crystal; space group; case; functional; remark; result
GaNa5Ge2; P21/m, monoclinic; -; r²SCAN; -; "unit-cell parameter a 5.587 Å; lattice constant b 9.227 Å; unit-cell edge length c 8.240 Å"
(10-11)-oriented β-ThSi2 surface; -; 10.7 Å slab; LDA; doubtful; electronic density of states near the Fermi level (within about 0.2 eV) 0.700 states/eV per atom